First-principles data

| formula | symmetry | functional | formation enthalpy [eV per atom] |
|---|---|---|---|
| BaZn$_2$O$_3$ | No. 71 | HSE06 hybrid DFT | -1.88 |
| ZrCuSiAs-type LaZnAsO | - | HSE06 hybrid DFT | -2.01 |
| HgH$_2$PO$_4$ | No. 14 | r2SCAN+rVV10 | -1.53 |
| TaVIr$_6$ | No. 225 | r2SCAN meta-GGA | -0.63 |
| LaIrO$_3$ | No. 62 | r2SCAN meta-GGA | -2.23 |
| Cu$_{11}$Zn$_6$GeSe$_3$S$_{15}$ | No. 157 | r2SCAN meta-GGA | -0.51 |
| ordered SnSe$_{0.8}$S$_{0.2}$ | No. 160 | r2SCAN+rVV10 | -0.44 |
| K$_7$GaAs$_2$ | No. 12 | r2SCAN meta-GGA | -0.34 |
| Ru$_4$Si$_3$ | No. 62 | r2SCAN meta-GGA | -0.56 |
| Heusler MgNi$_2$Sb | - | GGA-PBEsol | -0.25 |
| HgNiPtO$_4$ | No. 91 | r2SCAN+U | -0.83 |
| Lu$_4$SiSe$_3$ | No. 139 | r2SCAN meta-GGA | -1.65 |
| orthorhombic calcium metatantalate | - | r2SCAN meta-GGA | -3.29 |
| CdAu$_2$SnO$_4$ | No. 10 | r2SCAN+rVV10 | -1.04 |
| CsSnCl3 | R3c | r2SCAN+rVV10 | -1.71 |
| Ag$_2$Te$_5$ | No. 166 | vdW-DF-cx | 0.01 |
| Cu$_3$Ta$_7$O$_{19}$ | No. 173 | r2SCAN+U | -2.78 |
| ordered Hg$_{0.5}$Zn$_{0.5}$As$_2$ | No. 76 | r2SCAN+rVV10 | -0.06 |
| TlTiVO$_5$ | No. 19 | r2SCAN+U | -2.45 |
| Mg2Ni9Ga6Al2 | R-3m | r2SCAN meta-GGA | -0.41 |
| NaSrCa$_2$Nb$_4$O$_{12}$ | No. 6 | r2SCAN meta-GGA | -3.01 |
| Ba$_2$BiCdO$_6$ | No. 225 | r2SCAN meta-GGA | -1.83 |
| La$_4$Rh$_3$ | No. 220 | r2SCAN meta-GGA | -0.74 |
| TlDySe$_2$ | No. 166 | r2SCAN+rVV10 | -1.61 |